Relaxed structures from a DFT study of these cases:
- RuO4 adsorbed on a full inhibitor layer of methanesulfonic acid (bound by MeSO3H → CH3SO3* + ½ H2; 5.6 per nm²) on bare TiN(100)
- the reaction [CH2O3S]H* + RuO4 → [CH2O3S]ORuO2(OH)* at a full inhibitor layer of methanesulfonic acid (bound by MeSO3H → CH3SO3* + ½ H2; 5.6 per nm²) on bare TiN(100)
- the reaction RuO4 → RuO3* + O* at a full inhibitor layer of methanesulfonic acid (bound by MeSO3H → CH3SO3* + ½ H2; 5.6 per nm²) on bare TiN(100)
- RuO4 adsorbed on a full inhibitor layer of methanesulfonic acid (bound by MeSO3H → CH3SO3* + ½ H2; 5.6 per nm²), less one molecule per cell, on bare TiN(100)
- the reaction RuO4 → RuO3* + O* at a full inhibitor layer of methanesulfonic acid (bound by MeSO3H → CH3SO3* + ½ H2; 5.6 per nm²), less one molecule per cell, on bare TiN(100)

They can include metastable forms and reference structures, such as a clean host or a free molecule. Learned potentials proposed many of the starting structures, and made any amorphous part.

A slab (C9H27N80O31RuS9Ti80), relaxed in r2SCAN+rVV10 with the first 80 atoms held:
237
Lattice="13.3585 0 0 0 13.3585 0 0 0 25" pbc="T T F"
N 0 0 6
N 6.679 0 6
Ti 4.676 0.668 6
Ti 11.355 0.668 6
N 2.672 1.336 6
N 9.351 1.336 6
Ti 0.668 2.004 6
Ti 7.347 2.004 6
N 5.343 2.672 6
N 12.023 2.672 6
Ti 3.34 3.34 6
Ti 10.019 3.34 6
N 1.336 4.008 6
N 8.015 4.008 6
Ti 6.011 4.676 6
Ti 12.691 4.676 6
N 4.008 5.343 6
N 10.687 5.343 6
Ti 2.004 6.011 6
Ti 8.683 6.011 6
N 0 6.679 6
N 6.679 6.679 6
Ti 4.676 7.347 6
Ti 11.355 7.347 6
N 2.672 8.015 6
N 9.351 8.015 6
Ti 0.668 8.683 6
Ti 7.347 8.683 6
N 5.343 9.351 6
N 12.023 9.351 6
Ti 3.34 10.019 6
Ti 10.019 10.019 6
N 1.336 10.687 6
N 8.015 10.687 6
Ti 6.011 11.355 6
Ti 12.691 11.355 6
N 4.008 12.023 6
N 10.687 12.023 6
Ti 2.004 12.691 6
Ti 8.683 12.691 6
Ti 0 0 8.112
Ti 6.679 0 8.112
N 4.676 0.668 8.112
N 11.355 0.668 8.112
Ti 2.672 1.336 8.112
Ti 9.351 1.336 8.112
N 0.668 2.004 8.112
N 7.347 2.004 8.112
Ti 5.343 2.672 8.112
Ti 12.023 2.672 8.112
N 3.34 3.34 8.112
N 10.019 3.34 8.112
Ti 1.336 4.008 8.112
Ti 8.015 4.008 8.112
N 6.011 4.676 8.112
N 12.691 4.676 8.112
Ti 4.008 5.343 8.112
Ti 10.687 5.343 8.112
N 2.004 6.011 8.112
N 8.683 6.011 8.112
Ti 0 6.679 8.112
Ti 6.679 6.679 8.112
N 4.676 7.347 8.112
N 11.355 7.347 8.112
Ti 2.672 8.015 8.112
Ti 9.351 8.015 8.112
N 0.668 8.683 8.112
N 7.347 8.683 8.112
Ti 5.343 9.351 8.112
Ti 12.023 9.351 8.112
N 3.34 10.019 8.112
N 10.019 10.019 8.112
Ti 1.336 10.687 8.112
Ti 8.015 10.687 8.112
N 6.011 11.355 8.112
N 12.691 11.355 8.112
Ti 4.008 12.023 8.112
Ti 10.687 12.023 8.112
N 2.004 12.691 8.112
N 8.683 12.691 8.112
Ti 4.679 0.666 10.224
Ti 11.355 0.674 10.225
Ti 0.67 2.003 10.222
Ti 7.347 2.006 10.227
Ti 3.338 3.343 10.226
Ti 10.018 3.335 10.222
Ti 6.015 4.672 10.225
Ti 12.687 4.68 10.225
Ti 2.008 6.01 10.222
Ti 8.687 6.024 10.226
Ti 4.673 7.353 10.226
Ti 11.347 7.363 10.229
Ti 0.656 8.688 10.225
Ti 7.361 8.678 10.224
Ti 3.339 10.013 10.223
Ti 10.024 10.006 10.229
Ti 12.686 11.339 10.223
Ti 6.007 11.358 10.226
Ti 2.003 12.695 10.227
Ti 8.686 12.686 10.225
N 6.682 0.001 10.258
N 2.674 1.337 10.256
N 9.349 1.334 10.257
N 5.342 2.672 10.256
N 12.024 2.674 10.257
N 1.333 4.008 10.257
N 8.018 4.012 10.264
N 4.01 5.345 10.257
N 10.686 5.345 10.261
N 6.676 6.678 10.256
N 13.357 6.68 10.261
N 2.667 8.015 10.263
N 9.353 8.017 10.251
N 12.02 9.35 10.251
N 5.348 9.352 10.26
N 1.338 10.689 10.255
N 8.016 10.686 10.261
N 4.006 12.021 10.256
N 10.688 12.022 10.261
N 13.356 13.355 10.26
N 4.686 0.651 12.288
N 11.347 0.684 12.292
N 0.677 1.984 12.283
N 7.34 2.025 12.294
N 10.027 3.324 12.286
N 3.33 3.358 12.292
N 6.02 4.657 12.289
N 12.68 4.696 12.291
N 2.011 5.994 12.285
N 8.668 6.028 12.279
N 11.367 7.322 12.27
N 4.661 7.367 12.292
N 0.663 8.704 12.278
N 7.351 8.666 12.278
N 3.35 10 12.287
N 10.004 10.048 12.273
N 12.702 11.341 12.277
N 6.005 11.374 12.294
N 1.996 12.712 12.292
N 8.694 12.672 12.289
Ti -0.001 0.002 12.371
Ti 6.683 0.001 12.37
Ti 2.675 1.336 12.367
Ti 9.351 1.335 12.367
Ti 5.343 2.672 12.367
Ti 12.024 2.672 12.37
Ti 1.335 4.006 12.371
Ti 8.018 4.006 12.386
Ti 4.006 5.343 12.368
Ti 10.689 5.341 12.377
Ti 0.001 6.676 12.377
Ti 6.671 6.676 12.362
Ti 2.672 8.011 12.385
Ti 5.341 9.356 12.371
Ti 1.343 10.692 12.36
Ti 8.011 10.689 12.372
Ti 4.008 12.024 12.366
Ti 10.687 12.026 12.371
Ti 9.343 8.013 12.564
Ti 12.029 9.356 12.564
O 9.546 8.11 14.324
O 11.829 9.251 14.324
O 6.938 0.123 14.389
O 9.12 1.209 14.387
O 2.93 1.449 14.386
O 5.107 2.542 14.385
O 12.279 2.77 14.379
O 1.101 3.859 14.379
O 8.282 4.145 14.389
O 10.461 5.229 14.375
O 4.246 5.453 14.386
O 6.419 6.556 14.38
O 0.227 6.789 14.374
O 2.401 7.881 14.388
O 5.604 9.47 14.382
O 7.791 10.554 14.397
O 1.588 10.808 14.378
O 3.773 11.888 14.385
O 10.927 12.117 14.395
O 13.107 13.213 14.38
S 7.967 0.794 15.242
S 3.958 2.117 15.24
S 13.311 3.43 15.239
S 9.307 4.839 15.24
S 5.273 6.129 15.237
S 1.232 7.477 15.24
S 6.632 10.131 15.244
S 2.619 11.465 15.236
S 11.961 12.79 15.243
Ru 10.759 8.537 15.701
H 4.982 0.066 15.782
H 0.981 1.371 15.763
H 10.33 2.802 15.825
H 6.316 4.089 15.782
H 2.249 5.437 15.823
H 7.671 8.091 15.774
H 3.633 9.408 15.773
H 12.969 10.736 15.776
H 8.983 12.103 15.808
O 11.428 0.505 16.03
O 7.434 1.871 16.026
O 3.424 3.185 16.035
O 12.782 4.489 16.041
O 8.761 5.922 16
O 4.729 7.195 16.028
O 0.692 8.563 16
O 6.094 11.201 16.034
O 2.09 12.534 16.033
C 4.568 0.901 16.34
C 0.566 2.202 16.325
C 5.897 4.923 16.34
C 7.23 8.91 16.339
C 3.217 10.241 16.333
C 12.577 11.58 16.339
C 9.909 3.646 16.367
C 1.825 6.279 16.365
C 8.564 12.943 16.356
O 11.427 7.2 16.462
O 10.112 9.826 16.627
H 3.719 0.584 16.942
H 5.334 1.39 16.936
H 13.076 1.883 16.924
H 1.33 2.689 16.925
H 5.056 4.601 16.948
H 6.664 5.421 16.927
H 6.373 8.57 16.915
H 2.363 9.923 16.925
H 3.981 10.723 16.938
H 0.002 12.062 16.918
H 7.709 12.628 16.949
H 9.325 0.073 16.958
H 9.056 3.337 16.967
H 10.667 4.155 16.956
H 0.962 5.976 16.953
H 2.582 6.776 16.967
H 7.975 9.399 16.962
H 11.736 11.277 16.96

A slab (C9H27N80O31RuS9Ti80, net moment 0.9 μB), relaxed in r2SCAN+rVV10 with the first 80 atoms held:
237
Lattice="13.3585 0 0 0 13.3585 0 0 0 25" pbc="T T F"
N 0 0 6
N 6.679 0 6
Ti 4.676 0.668 6
Ti 11.355 0.668 6
N 2.672 1.336 6
N 9.351 1.336 6
Ti 0.668 2.004 6
Ti 7.347 2.004 6
N 5.343 2.672 6
N 12.023 2.672 6
Ti 3.34 3.34 6
Ti 10.019 3.34 6
N 1.336 4.008 6
N 8.015 4.008 6
Ti 6.011 4.676 6
Ti 12.691 4.676 6
N 4.008 5.343 6
N 10.687 5.343 6
Ti 2.004 6.011 6
Ti 8.683 6.011 6
N 0 6.679 6
N 6.679 6.679 6
Ti 4.676 7.347 6
Ti 11.355 7.347 6
N 2.672 8.015 6
N 9.351 8.015 6
Ti 0.668 8.683 6
Ti 7.347 8.683 6
N 5.343 9.351 6
N 12.023 9.351 6
Ti 3.34 10.019 6
Ti 10.019 10.019 6
N 1.336 10.687 6
N 8.015 10.687 6
Ti 6.011 11.355 6
Ti 12.691 11.355 6
N 4.008 12.023 6
N 10.687 12.023 6
Ti 2.004 12.691 6
Ti 8.683 12.691 6
Ti 0 0 8.112
Ti 6.679 0 8.112
N 4.676 0.668 8.112
N 11.355 0.668 8.112
Ti 2.672 1.336 8.112
Ti 9.351 1.336 8.112
N 0.668 2.004 8.112
N 7.347 2.004 8.112
Ti 5.343 2.672 8.112
Ti 12.023 2.672 8.112
N 3.34 3.34 8.112
N 10.019 3.34 8.112
Ti 1.336 4.008 8.112
Ti 8.015 4.008 8.112
N 6.011 4.676 8.112
N 12.691 4.676 8.112
Ti 4.008 5.343 8.112
Ti 10.687 5.343 8.112
N 2.004 6.011 8.112
N 8.683 6.011 8.112
Ti 0 6.679 8.112
Ti 6.679 6.679 8.112
N 4.676 7.347 8.112
N 11.355 7.347 8.112
Ti 2.672 8.015 8.112
Ti 9.351 8.015 8.112
N 0.668 8.683 8.112
N 7.347 8.683 8.112
Ti 5.343 9.351 8.112
Ti 12.023 9.351 8.112
N 3.34 10.019 8.112
N 10.019 10.019 8.112
Ti 1.336 10.687 8.112
Ti 8.015 10.687 8.112
N 6.011 11.355 8.112
N 12.691 11.355 8.112
Ti 4.008 12.023 8.112
Ti 10.687 12.023 8.112
N 2.004 12.691 8.112
N 8.683 12.691 8.112
Ti 4.679 0.665 10.224
Ti 11.356 0.675 10.224
Ti 0.67 2.003 10.221
Ti 7.347 2.006 10.226
Ti 3.337 3.343 10.226
Ti 10.017 3.334 10.222
Ti 6.015 4.671 10.225
Ti 12.687 4.681 10.224
Ti 2.008 6.01 10.221
Ti 8.688 6.026 10.227
Ti 4.673 7.353 10.225
Ti 11.346 7.366 10.231
N 9.353 8.017 10.247
Ti 0.654 8.688 10.226
Ti 7.362 8.677 10.225
N 12.019 9.35 10.246
Ti 3.339 10.012 10.222
Ti 10.026 10.003 10.231
Ti 12.685 11.338 10.224
Ti 6.006 11.357 10.225
Ti 2.002 12.695 10.226
Ti 8.687 12.685 10.224
N 6.682 0 10.258
N 2.674 1.337 10.256
N 9.349 1.334 10.257
N 5.343 2.671 10.256
N 12.024 2.674 10.257
N 1.333 4.008 10.257
N 8.018 4.012 10.264
N 4.01 5.345 10.257
N 10.686 5.346 10.262
N 6.676 6.678 10.257
N 13.356 6.68 10.261
N 2.666 8.015 10.264
N 5.348 9.351 10.261
N 1.338 10.689 10.255
N 8.016 10.686 10.262
N 4.006 12.021 10.256
N 10.687 12.021 10.262
N 13.356 13.354 10.261
N 4.686 0.65 12.287
N 11.347 0.684 12.29
N 0.678 1.983 12.282
N 7.34 2.025 12.293
N 10.028 3.324 12.285
N 3.331 3.358 12.291
N 6.02 4.656 12.288
N 12.679 4.696 12.291
N 2.01 5.993 12.285
N 8.668 6.026 12.277
N 11.367 7.321 12.271
N 4.661 7.367 12.291
N 0.664 8.703 12.276
N 7.349 8.666 12.276
N 3.35 9.999 12.286
N 10.004 10.049 12.272
N 12.703 11.342 12.274
N 6.004 11.374 12.292
N 1.996 12.712 12.292
N 8.694 12.671 12.288
Ti 0 0.003 12.375
Ti 6.683 0.001 12.371
Ti 2.675 1.336 12.367
Ti 9.351 1.335 12.368
Ti 5.344 2.672 12.367
Ti 12.024 2.671 12.37
Ti 1.335 4.006 12.371
Ti 8.017 4.004 12.389
Ti 4.005 5.341 12.368
Ti 10.689 5.34 12.379
Ti 0.001 6.675 12.378
Ti 6.67 6.675 12.363
Ti 2.673 8.01 12.387
Ti 5.339 9.356 12.375
Ti 1.343 10.691 12.36
Ti 8.011 10.69 12.374
Ti 4.008 12.025 12.367
Ti 10.686 12.026 12.373
Ti 9.342 8.013 12.595
Ti 12.029 9.356 12.595
O 9.546 8.112 14.329
O 11.827 9.251 14.329
O 6.94 0.122 14.388
O 9.121 1.207 14.386
O 2.931 1.448 14.384
O 5.108 2.541 14.385
O 12.28 2.767 14.376
O 1.102 3.856 14.377
O 8.286 4.14 14.387
O 10.46 5.232 14.375
O 4.245 5.452 14.385
O 6.418 6.554 14.378
O 0.223 6.791 14.375
O 2.401 7.875 14.385
O 5.605 9.469 14.38
O 7.789 10.557 14.392
O 1.59 10.806 14.375
O 3.773 11.888 14.383
O 10.926 12.121 14.389
O 13.108 13.211 14.378
S 7.969 0.791 15.243
S 3.958 2.117 15.24
S 13.311 3.43 15.238
S 9.305 4.84 15.241
S 5.271 6.13 15.236
S 1.23 7.479 15.24
S 6.634 10.13 15.244
S 2.618 11.466 15.235
S 11.961 12.788 15.242
Ru 10.778 8.498 15.738
H 4.983 0.066 15.783
H 0.98 1.37 15.766
H 10.334 2.808 15.833
H 6.314 4.091 15.786
H 2.239 5.437 15.831
H 7.659 8.085 15.766
H 3.632 9.41 15.776
H 12.98 10.74 15.767
H 8.986 12.097 15.809
O 11.429 0.504 16.028
O 7.436 1.868 16.026
O 3.423 3.185 16.033
O 12.781 4.491 16.034
O 8.751 5.923 15.993
O 4.727 7.199 16.022
O 0.696 8.571 15.993
O 6.094 11.2 16.031
O 2.086 12.537 16.027
C 4.568 0.901 16.341
C 0.564 2.203 16.326
C 5.894 4.926 16.342
C 7.24 8.911 16.334
C 3.217 10.245 16.335
C 12.569 11.572 16.334
C 9.91 3.652 16.372
C 1.818 6.283 16.37
C 8.567 12.938 16.355
O 11.426 7.202 16.587
O 10.115 9.819 16.635
H 3.719 0.585 16.942
H 5.334 1.391 16.937
H 13.074 1.885 16.926
H 1.328 2.69 16.926
H 6.66 5.426 16.93
H 6.392 8.588 16.933
H 8.011 9.396 16.931
H 2.362 9.928 16.928
H 3.981 10.728 16.939
H 11.716 11.246 16.928
H 13.334 12.056 16.936
H 7.712 12.625 16.949
H 9.327 0.068 16.958
H 9.057 3.344 16.972
H 10.665 4.168 16.96
H 5.052 4.605 16.95
H 0.953 5.988 16.959
H 2.577 6.78 16.97

A slab (C9H27N80O31RuS9Ti80), relaxed in r2SCAN+rVV10 with the first 80 atoms held:
237
Lattice="13.3585 0 0 0 13.3585 0 0 0 25" pbc="T T F"
N 0 0 6
N 6.679 0 6
Ti 4.676 0.668 6
Ti 11.355 0.668 6
N 2.672 1.336 6
N 9.351 1.336 6
Ti 0.668 2.004 6
Ti 7.347 2.004 6
N 5.343 2.672 6
N 12.023 2.672 6
Ti 3.34 3.34 6
Ti 10.019 3.34 6
N 1.336 4.008 6
N 8.015 4.008 6
Ti 6.011 4.676 6
Ti 12.691 4.676 6
N 4.008 5.343 6
N 10.687 5.343 6
Ti 2.004 6.011 6
Ti 8.683 6.011 6
N 0 6.679 6
N 6.679 6.679 6
Ti 4.676 7.347 6
Ti 11.355 7.347 6
N 2.672 8.015 6
N 9.351 8.015 6
Ti 0.668 8.683 6
Ti 7.347 8.683 6
N 5.343 9.351 6
N 12.023 9.351 6
Ti 3.34 10.019 6
Ti 10.019 10.019 6
N 1.336 10.687 6
N 8.015 10.687 6
Ti 6.011 11.355 6
Ti 12.691 11.355 6
N 4.008 12.023 6
N 10.687 12.023 6
Ti 2.004 12.691 6
Ti 8.683 12.691 6
Ti 0 0 8.112
Ti 6.679 0 8.112
N 4.676 0.668 8.112
N 11.355 0.668 8.112
Ti 2.672 1.336 8.112
Ti 9.351 1.336 8.112
N 0.668 2.004 8.112
N 7.347 2.004 8.112
Ti 5.343 2.672 8.112
Ti 12.023 2.672 8.112
N 3.34 3.34 8.112
N 10.019 3.34 8.112
Ti 1.336 4.008 8.112
Ti 8.015 4.008 8.112
N 6.011 4.676 8.112
N 12.691 4.676 8.112
Ti 4.008 5.343 8.112
Ti 10.687 5.343 8.112
N 2.004 6.011 8.112
N 8.683 6.011 8.112
Ti 0 6.679 8.112
Ti 6.679 6.679 8.112
N 4.676 7.347 8.112
N 11.355 7.347 8.112
Ti 2.672 8.015 8.112
Ti 9.351 8.015 8.112
N 0.668 8.683 8.112
N 7.347 8.683 8.112
Ti 5.343 9.351 8.112
Ti 12.023 9.351 8.112
N 3.34 10.019 8.112
N 10.019 10.019 8.112
Ti 1.336 10.687 8.112
Ti 8.015 10.687 8.112
N 6.011 11.355 8.112
N 12.691 11.355 8.112
Ti 4.008 12.023 8.112
Ti 10.687 12.023 8.112
N 2.004 12.691 8.112
N 8.683 12.691 8.112
N 0.001 0.009 10.247
Ti 4.668 0.657 10.236
Ti 11.352 0.678 10.222
Ti 0.682 2.006 10.216
Ti 7.344 2.004 10.226
Ti 3.342 3.341 10.226
Ti 10.016 3.341 10.222
Ti 6.019 4.672 10.225
Ti 12.689 4.676 10.222
Ti 2.009 6.007 10.223
Ti 8.691 6.033 10.232
Ti 4.683 7.36 10.224
Ti 11.347 7.36 10.227
N 9.357 8.019 10.242
Ti 0.672 8.7 10.21
Ti 7.37 8.679 10.23
Ti 3.306 10.026 10.248
Ti 10.021 10.007 10.226
N 1.33 10.684 10.25
Ti 5.997 11.348 10.241
Ti 12.708 11.342 10.203
Ti 8.676 12.686 10.221
N 2.672 1.327 10.266
N 9.347 1.337 10.254
N 5.341 2.668 10.257
N 12.025 2.674 10.256
N 1.337 4.008 10.256
N 8.019 4.014 10.264
N 4.014 5.345 10.257
N 10.689 5.348 10.265
N 0 6.678 10.262
N 6.681 6.681 10.26
N 2.68 8.01 10.254
N 12.019 9.349 10.258
N 5.342 9.354 10.272
N 8.014 10.687 10.266
N 3.997 12.015 10.268
N 10.684 12.025 10.258
Ti 1.993 12.661 10.251
N 6.673 13.355 10.264
N 0.724 8.646 12.17
N 12.689 11.427 12.161
N 4.677 0.647 12.292
N 11.342 0.69 12.292
N 0.683 1.983 12.277
N 7.338 2.024 12.292
N 10.029 3.325 12.283
N 3.333 3.352 12.297
N 6.026 4.658 12.287
N 12.684 4.699 12.291
N 2.015 5.989 12.289
N 8.676 6.026 12.282
N 11.381 7.339 12.302
N 4.667 7.371 12.29
N 7.35 8.672 12.285
N 3.306 10.001 12.322
N 10.027 10.047 12.305
N 5.998 11.369 12.302
N 1.969 12.673 12.323
N 8.692 12.672 12.285
Ti 0.02 0.016 12.355
Ti 9.347 1.34 12.363
Ti 2.692 1.353 12.382
Ti 5.348 2.674 12.367
Ti 12.02 2.669 12.365
Ti 1.338 4.003 12.367
Ti 8.018 4.005 12.386
Ti 4.009 5.338 12.364
Ti 10.689 5.344 12.38
Ti 0.013 6.66 12.391
Ti 6.68 6.678 12.366
Ti 2.694 8.021 12.382
Ti 5.363 9.358 12.389
Ti 8.017 10.689 12.374
Ti 3.949 11.994 12.383
Ti 10.68 12.049 12.369
Ti 6.667 13.353 12.376
Ti 12.023 9.357 12.55
Ti 9.357 8.021 12.638
Ti 1.091 10.574 12.795
O 12.927 9.821 13.958
O 6.948 0.127 14.392
O 9.134 1.206 14.375
O 2.96 1.449 14.405
O 5.122 2.57 14.382
O 12.282 2.759 14.369
O 1.102 3.85 14.369
O 8.286 4.121 14.384
O 10.459 5.219 14.376
O 4.258 5.462 14.378
O 6.43 6.563 14.38
O 0.215 6.871 14.374
O 2.39 7.945 14.384
O 9.575 8.114 14.354
O 5.618 9.489 14.395
O 7.818 10.541 14.401
O 3.875 11.946 14.449
O 10.976 12.073 14.378
O 13.161 13.152 14.366
O 1.71 10.879 14.621
S 7.986 0.792 15.239
S 3.973 2.156 15.246
S 13.312 3.423 15.23
S 9.308 4.816 15.239
S 5.279 6.14 15.233
S 11.999 12.761 15.231
S 1.246 7.502 15.261
S 6.653 10.15 15.252
S 2.796 11.546 15.392
H 2.255 5.417 15.716
H 0.988 1.368 15.76
H 10.345 2.787 15.827
H 6.324 4.107 15.796
H 7.632 8.091 15.835
H 9.011 12.099 15.795
H 5.037 0.151 15.873
H 3.766 9.459 15.878
H 12.944 10.705 15.861
O 11.456 0.507 15.967
O 7.465 1.87 16.027
O 3.415 3.239 16.002
O 12.781 4.486 16.023
O 8.748 5.892 15.998
O 4.732 7.212 16.013
Ru 10.545 8.413 15.986
O 6.135 11.241 16.025
O 0.757 8.543 16.106
O 2.294 12.618 16.202
C 0.569 2.2 16.319
C 5.897 4.942 16.347
C 1.851 6.237 16.302
C 8.6 12.942 16.344
C 4.623 1.01 16.396
C 9.922 3.632 16.367
C 7.205 8.933 16.375
C 12.611 11.601 16.383
C 3.373 10.288 16.463
O 11.488 7.166 16.558
O 10.162 9.953 16.577
H 9.373 0.075 16.929
H 5.402 1.546 16.932
H 13.082 1.88 16.922
H 1.334 2.69 16.916
H 10.682 4.152 16.946
H 6.658 5.445 16.939
H 0.994 5.92 16.891
H 2.622 6.697 16.916
H 6.328 8.629 16.942
H 0.075 12.101 16.892
H 3.803 0.72 17.044
H 9.077 3.324 16.977
H 5.051 4.622 16.95
H 7.953 9.411 17.004
H 2.494 9.974 17.024
H 7.758 12.631 16.957
H 4.136 10.723 17.102
H 11.787 11.373 17.055
